{"compound": "Rb4CaF6", "space_group": "R-3c", "method": "r2SCAN+rVV10", "volume [Å³/atom]": 19.7}
{"compound": "trigonal NaNbN2", "space_group": "No. 152", "method": "r²SCAN", "volume [Å³/atom]": 15.7}